## hcp In
r2SCAN results
near-Fermi-level density of states (DOS, window half-width ≈ 0.2 eV): 0.443 states/eV per atom
mean magnitude of the group velocity on the Fermi surface: 14.71 10⁵ m/s
elastic stiffness coefficient c11: 46.92 GPa
elastic stiffness coefficient c12: 42.06 GPa
elastic stiffness coefficient c13: 34.72 GPa
elastic stiffness coefficient c33: 47.67 GPa

## MgScTa (space group P3m1)
LDA results
near-Fermi-level density of states (DOS, window half-width ≈ 0.2 eV): 0.684 states/eV per atom
mean magnitude of the group velocity on the Fermi surface: 2.809 10⁵ m/s

## NiAuBi3 (space group P21/m), under +4.5% shear between [010] and [001]
HISS results
near-Fermi-level density of states (DOS, window half-width ≈ 0.2 eV): 0.345 states/eV per atom
ΔE vs. the undeformed cell: 1.581 meV/atom
shear stress: 0.502 GPa

## CaFe2Al3 (space group P4/mmm), under +2.25% shear between [110] and [001]
MS2 results
near-Fermi-level density of states (DOS, window half-width ≈ 0.2 eV): 0.465 states/eV per atom
spin polarization around the Fermi energy: -10.34 %
largest on-site spin moment: 2.144 μ_B

## LaSc2S3 (space group P-3m1)
WC+SOC results
near-Fermi-level density of states (DOS, window half-width ≈ 0.2 eV): 0.537 states/eV per atom

## Hf2ReS3Te3 (space group P3m1)
rVV10 results
near-Fermi-level density of states (DOS, window half-width ≈ 0.2 eV): 0.476 states/eV per atom
modulus of rigidity (Hill average): 18.73 GPa
Hill Young's modulus E_H: 47.62 GPa
elastic stiffness coefficient c11: 93.39 GPa
elastic stiffness coefficient c12: 26.51 GPa
elastic stiffness coefficient c13: 14.00 GPa

## phi-AgIn2
TM results
near-Fermi-level density of states (DOS, window half-width ≈ 0.2 eV): 0.395 states/eV per atom

## HfNbPd4 (space group Pmmm), using the TaNbPd4 cell parameters
r2SCAN results
near-Fermi-level density of states (DOS, window half-width ≈ 0.2 eV): 0.593 states/eV per atom
Drude plasma energy ħω_p averaged over directions: 5.294 eV
direction-averaged resistivity scaling figure of merit (ρ_0λ): 9.745 10⁻¹⁶ Ω m²

## EuAg2Zn2 (space group I4/mmm), using the CaAg2Zn2 cell parameters
LDA results
near-Fermi-level density of states (DOS, window half-width ≈ 0.2 eV): 0.844 states/eV per atom
spin polarization around the Fermi energy: 40.63 %
largest on-site spin moment: 6.677 μ_B

## Zr2CO (space group R-3m), pressurized to 2 GPa
MS0 results
near-Fermi-level density of states (DOS, window half-width ≈ 0.2 eV): 0.271 states/eV per atom
mean magnitude of the group velocity on the Fermi surface: 6.783 10⁵ m/s

## TaNb2Ti2Mo (space group Cmmm)
PBEsol+SOC results
near-Fermi-level density of states (DOS, window half-width ≈ 0.2 eV): 1.532 states/eV per atom

## TiVW6 (space group P4/mmm)
AM05 results
remark: doubtful: the average over energy may be far from the value at the Fermi level itself, and can even change the other way
near-Fermi-level density of states (DOS, window half-width ≈ 0.2 eV): 0.568 states/eV per atom

## Y2ZnIn (space group P4/mmm), uniaxial strain ε = +2.4% along [001]
vdW-DF-cx results
near-Fermi-level density of states (DOS, window half-width ≈ 0.2 eV): 0.738 states/eV per atom
mean magnitude of the group velocity on the Fermi surface: 3.168 10⁵ m/s
ΔE vs. the undeformed cell: 2.237 meV/atom
uniaxial stress σ (positive in tension): 1.107 GPa

## NbS2 (space group R-3m), (0001) in-plane biaxial strain of -1%
GFN1-xTB (tight binding) results
near-Fermi-level density of states (DOS, window half-width ≈ 0.2 eV): 1.048 states/eV per atom
mean magnitude of the group velocity on the Fermi surface: 2.085 10⁵ m/s
ΔE vs. the undeformed cell: 0.712 meV/atom
average in-plane normal stress (+ tensile, − compressive): -1.020 GPa

## 1T-SiTe2 (space group P-3m1)
rVV10 results
remark: doubtful
near-Fermi-level density of states (DOS, window half-width ≈ 0.2 eV): 0.525 states/eV per atom

## CoSn2 (space group Fm-3m), (001) in-plane biaxial strain of -1%
SCAN+rVV10 results
near-Fermi-level density of states (DOS, window half-width ≈ 0.2 eV): 0.530 states/eV per atom
mean magnitude of the group velocity on the Fermi surface: 6.088 10⁵ m/s
ΔE vs. the undeformed cell: 1.814 meV/atom
average in-plane normal stress (+ tensile, − compressive): -2.076 GPa

## MgY2 (space group P4/mmm)
LDA results
near-Fermi-level density of states (DOS, window half-width ≈ 0.2 eV): 1.262 states/eV per atom

## LaRu2GeSi (space group I4mm), using the LaCo2GeSi cell parameters
r2SCAN results
near-Fermi-level density of states (DOS, window half-width ≈ 0.2 eV): 0.534 states/eV per atom
Drude plasma energy ħω_p averaged over directions: 4.556 eV
free-carrier plasma energy in the ab plane: 3.944 eV
intraband plasma frequency ω_p (E ∥ c): 5.583 eV
direction-averaged resistivity scaling figure of merit (ρ_0λ): 13.64 10⁻¹⁶ Ω m²
(ρλ)_ab: 16.83 10⁻¹⁶ Ω m²

## HfIr2Ga (space group I4/mmm)
LDA results
near-Fermi-level density of states (DOS, window half-width ≈ 0.2 eV): 0.226 states/eV per atom
mean magnitude of the group velocity on the Fermi surface: 8.801 10⁵ m/s

## Pt2Pd2Mg (space group Immm), using the Pt2Pd2Zn cell parameters
HSE06 results
near-Fermi-level density of states (DOS, window half-width ≈ 0.2 eV): 0.499 states/eV per atom

## CaCoPtO6 (space group P312), on the lattice of CaIrPtO6
HSE06 results
remark: doubtful: the run may have ended in a false, metastable or unconverged electronic or spin state
near-Fermi-level density of states (DOS, window half-width ≈ 0.2 eV): 0.091 states/eV per atom
spin polarization around the Fermi energy: -100 %
largest on-site spin moment: 0.724 μ_B

## CuAu2Zn (space group I-4m2)
HSE06 results
near-Fermi-level density of states (DOS, window half-width ≈ 0.2 eV): 0.245 states/eV per atom
mean magnitude of the group velocity on the Fermi surface: 13.73 10⁵ m/s

## YNbP2 (space group R-3m), using the YHfP2 cell parameters
r2SCAN results
near-Fermi-level density of states (DOS, window half-width ≈ 0.2 eV): 0.399 states/eV per atom
mean magnitude of the group velocity on the Fermi surface: 4.286 10⁵ m/s
Drude plasma energy ħω_p averaged over directions: 3.325 eV
free-carrier plasma energy in the ab plane: 3.533 eV
intraband plasma frequency ω_p (E ∥ c): 2.867 eV
direction-averaged resistivity scaling figure of merit (ρ_0λ): 20.73 10⁻¹⁶ Ω m²

## VFeRhPt (space group Pmmm), +1% axial strain along [001] at fixed cross-section
r2SCAN results
remark: doubtful
near-Fermi-level density of states (DOS, window half-width ≈ 0.2 eV): 0.513 states/eV per atom
mean magnitude of the group velocity on the Fermi surface: 3.891 10⁵ m/s
spin polarization around the Fermi energy: -75.25 %
largest on-site spin moment: 3.172 μ_B
ΔE vs. the undeformed cell: 1.361 meV/atom
uniaxial stress σ (positive in tension): 3.027 GPa

## TiNbGe (space group Pmm2)
PBEsol+SOC results
near-Fermi-level density of states (DOS, window half-width ≈ 0.2 eV): 0.567 states/eV per atom

## Zn2Ga2Sn (space group P-3m1), using the Au2Ga2Sn cell parameters
r2SCAN results
near-Fermi-level density of states (DOS, window half-width ≈ 0.2 eV): 0.393 states/eV per atom
Drude plasma energy ħω_p averaged over directions: 9.130 eV
free-carrier plasma energy in the ab plane: 8.420 eV
intraband plasma frequency ω_p (E ∥ c): 10.40 eV
direction-averaged resistivity scaling figure of merit (ρ_0λ): 8.028 10⁻¹⁶ Ω m²
(ρλ)_ab: 9.380 10⁻¹⁶ Ω m²

## Nb3Mo (space group Immm)
HSE06 results
near-Fermi-level density of states (DOS, window half-width ≈ 0.2 eV): 0.751 states/eV per atom
mean magnitude of the group velocity on the Fermi surface: 5.371 10⁵ m/s
modulus of rigidity (Hill average): 42.03 GPa
Hill Young's modulus E_H: 118.0 GPa
Poisson's ratio (Voigt–Reuss–Hill average): 0.403
speed of sound (longitudinal, polycrystalline): 5.348 km/s

## TaWSe2Te2 (space group P3m1)
r2SCAN results
near-Fermi-level density of states (DOS, window half-width ≈ 0.2 eV): 0.475 states/eV per atom

## Cu2GaSi (space group P4/mmm), using the Ni2GaSi cell parameters
PBEsol results
near-Fermi-level density of states (DOS, window half-width ≈ 0.2 eV): 0.368 states/eV per atom
Drude plasma energy ħω_p averaged over directions: 9.525 eV
free-carrier plasma energy in the ab plane: 9.111 eV
intraband plasma frequency ω_p (E ∥ c): 10.30 eV
direction-averaged resistivity scaling figure of merit (ρ_0λ): 5.744 10⁻¹⁶ Ω m²
(ρλ)_ab: 6.141 10⁻¹⁶ Ω m²

## Hf3Rh2Cu (space group P4/mmm)
LAK results
near-Fermi-level density of states (DOS, window half-width ≈ 0.2 eV): 0.685 states/eV per atom

## IrNiCuAl3 (space group P4mm)
HSE06 results
near-Fermi-level density of states (DOS, window half-width ≈ 0.2 eV): 0.138 states/eV per atom
modulus of rigidity (Hill average): 101.3 GPa
Hill Young's modulus E_H: 254.9 GPa
elastic stiffness coefficient c11: 290.1 GPa
elastic stiffness coefficient c12: 127.7 GPa
elastic stiffness coefficient c13: 127.1 GPa

## ZnLaAg2 (space group R-3m)
PBEsol results
near-Fermi-level density of states (DOS, window half-width ≈ 0.2 eV): 0.715 states/eV per atom
mean magnitude of the group velocity on the Fermi surface: 4.918 10⁵ m/s
modulus of rigidity (Hill average): 25.40 GPa
Hill Young's modulus E_H: 68.02 GPa
elastic stiffness coefficient c11: 121.6 GPa
elastic stiffness coefficient c12: 63.83 GPa